We ran r2SCAN meta-GGA on In substituting for Sn (site 2 of 2) in CuSn2Sb3 [Cc] (1 in 12) and found that its average DOS within approximately ±0.4 eV of the Fermi level is 0.173 states/eV per atom.

We ran HSE06 hybrid DFT on the (001) surface of MgGeN2 [P21/c] (8.3 Å film) and found that its ionisation energy is 5.6 eV.

When a (100) slab of GeRhRuTa [No. 119] (6.0 Å slab) is calculated with HSE12s+SOC (remark: doubtful: it includes the strain energy of another functional's geometry), the E_surf is 2.7 J m-2.

When a (11-20) slab of AuPt2Zn7 [No. 156] (6.4 Å slab) is calculated with DFT (PBEsol) (remark: doubtful), the average DOS within approximately ±0.2 eV of the Fermi level is 0.417 states/eV per atom.

When neutral H in an interstitial position in Al12NiRu [No. 38] (periodic cell with 28 atoms) is calculated with DFT-LDA, the average DOS within approximately ±0.4 eV of the Fermi level is 0.402 states/eV per atom.

We ran SevenNet-l3i5 (machine-learned potential) on SSiY2 [No. 141] and found that its Hill-averaged shear modulus G_H is 34.11 GPa, its Hill-averaged Young's modulus is 88.68 GPa, its elastic stiffness constant C11 is 176.0 GPa, its elastic stiffness constant C12 is 32.53 GPa, its elastic stiffness constant C13 is 27.17 GPa and its elastic stiffness constant C33 is 143.3 GPa.

We ran DFT (PBEsol) on Sc6Sb5Se [C2/m] and found that its lowest zone-centre optic mode frequency (negative when imaginary) is 65.54 cm-1.

We ran r2SCAN meta-GGA on substitutional Hg on the Ga site in GaPtSr [No. 194] (on 1 of 8 sublattice sites) and found that its substitution energy E_sub is 0.6 eV.

When a (110) slab of TaW [No. 227] (9.1 Å slab) is calculated with v2-sregTM, the theoretical bandgap is 0.0 eV.

We ran DFT (PBEsol) on Al2CoCu [No. 67] and found that its bulk modulus B_0 is 160 GPa.

We ran r2SCAN meta-GGA on ordered CdSe0.375Te0.625 [No. 8] and found that its a-axis lattice constant is 9.044 Å, its b lattice parameter is 18.09 Å and its c-axis lattice parameter is 7.831 Å.

When the (100) surface of Si2CSn [Fmm2] (9.2 Å film) is calculated with HISS, the theoretical minimum vertical band gap is 1.387 eV.

We ran DFT (PBEsol) on substitutional Ge on the In site (next to 4 As) in ordered InP0.5As0.5 [No. 31] (on 1 of 16 sublattice sites) and found that its theoretical HOMO-LUMO gap is 0.000 eV.

We ran r2SCAN+rVV10 on the (10-11) surface of Pd3S2 [R32] (8.7 Å film) and found that its electron work function is 4.9 eV.

When HfZrNb2N4 [P3m1] is calculated with r2SCAN meta-GGA, the atomic volume is 11 Å³ per atom.

We ran HSEsol on a (110) slab of Ge4MoTi [No. 22] (8.5 Å slab) (remark: doubtful) and found that its theoretical bandgap is 0.2 eV.

When a 2D sheet of ordered Hf0.75Ti0.25SSe [No. 8] (1L) is calculated with rVV10, the hole effective mass (harmonic mean over directions) is 0.181 mₑ.

When substitutional Ta on the Mo site (8-fold site) in Mo3Nb4Ru7 [No. 10] (on 1 of 6 sublattice sites) is calculated with r2SCAN+SOC, the average DOS within approximately ±0.4 eV of the Fermi level is 0.618 states/eV per atom.

When a neutral Al vacancy (site 2 of 5) in Pt3NiCuAl7 [Amm2] (24-atom cell) is calculated with optB88-vdW, the average DOS within approximately ±0.4 eV of the Fermi level is 0.438 states/eV per atom.

We ran HSE06 hybrid DFT on a (11-20) slab of I6MnSbTl [No. 149] (7.5 Å slab) and found that its ionisation energy is 6.8 eV.

We ran r2SCAN meta-GGA on AgCl6CsSn [No. 149] (remark: doubtful) and found that its hole effective mass (harmonic mean over directions) is 5.980 mₑ.

We ran HSE06 hybrid DFT on K2ScTlBr6 [R3] and found that its theoretical max. energy gap near E_F is 4.094 eV and its theoretical HOMO-LUMO gap is 4.094 eV.

We ran r2SCAN+rVV10 on IrNiV6 [No. 200] and found that its average DOS within approximately ±0.4 eV of the Fermi level is 0.942 states/eV per atom.

When substitutional Te on the S site in AgCd2S4Tl [No. 121] (on 1 of 16 sublattice sites) is calculated with SevenNet-l3i5+D3(BJ) (machine-learned potential), the substitution energy E_sub is 0.6 eV.